Simulation summary

The reaction N-AlMeCl* + NH2 → N-AlMe(NH2)* + Cl (ligand's substitution by a radical; following N-H* + AlMe2Cl → N-AlMeCl* + CH4; the grafted Al is bonded to one N and one NH2 of the surface) on NH2/H-terminated AlN(10-10) (one NH2 per surface Al, one H per surface N) (0.93 nm² cell) was studied in r2SCAN+rVV10, where its TS bond length of the new Al-N bond equals 1.96 angstrom and its TS bond length of the scissile Al-Cl bond equals 2.94 angstrom.